{"formula": "zirconium selenide ZrSe2", "sg": "Fm-3m", "xc": "LDA", "average band velocity magnitude at EF [10⁵ m/s]": 3.332}
{"formula": "SiAsCl", "sg": "Ima2", "xc": "PBE+D3(BJ)", "remark": "without LO-TO splitting", "highest optical phonon frequency at Γ [cm^-1]": 500}